- CrSnTe₃, atomically thin sheet: DFT-PBEsol magnetic moment 0.6 μ_B/atom
- Ca₃O₇PV (I4mm): DFT (LDA) magnetic moment 0.1 μ_B/atom
- Cs₃F₉Ni₂ (P6₃/mmc): PBE+U magnetic moment 0.4 μ_B/atom
- MoSe₆TaV₂ (R3): DFT (r2SCAN) magnetic moment 0.5 μ_B/atom
- Fe₂PdPt (I4/mmm): DFT (LDA) magnetic moment 1.6 μ_B/atom
- CrMnO₄ (Cmmm): DFT-PBEsol magnetic moment 0.2 μ_B/atom [measured: Mn0.5Cr0.5O2 (alloy, orthorhombically distorted rutile, CaCl2 type, Pnnm): saturation moment per atom = 0.107 μB]
- Cu₃NiTi₈ (P4/mmm): DFT-PBE magnetic moment 0.0 μ_B/atom
- D03 triiron silicide: DFT-PBEsol magnetic moment 1.2 μ_B/atom [measured: saturation moment per atom = 1.21 μB (D0_3 (AlFe3 type), 6.5 K)]
- K2CoNiF6 (P4/mmm), +0.5% biaxial strain in the (001) plane: DFT-PBEsol (remark: doubtful: the run may have ended in a false, metastable or unconverged electronic or spin state) magnetic moment 0.3 μ_B/atom
- La₂NiO₆Ti (P4/mmm), on the lattice of La2NiHfO6: DFT-PBE magnetic moment 0.1 μ_B/atom
- FePtPd (P3m1), on the lattice of FePtNi: DFT (r2SCAN) magnetic moment 1.2 μ_B/atom
- AlBiFe2O6 (R3), +0.75% uniaxial strain along [0001]: SCAN magnetic moment 0.0 μ_B/atom